Simulation summary

At the r2SCAN+rVV10 level, a shorted capacitor of polar (Pca21) Hf0.5Zr0.5O2 (111) between Ru(0001) electrodes (6 cation planes thick, ordered alloy, hcp Ru strained to fit the film, abrupt single-domain model, polarization counted from cubic fluorite, with V in place of all the outermost cations and 1/2 O added for each outermost cation at its top interface, polarized away from the top interface, at the interface that the polarization points toward) (remark: not checked against measurements) shows an areal density of contacts from the film's Hf to the electrode's Ru of 13.3 per nm², a shortest length of contacts from the film's Hf to the electrode's Ru of 3.00 Å and a mean length of contacts from the film's Hf to the electrode's Ru of 3.31 Å.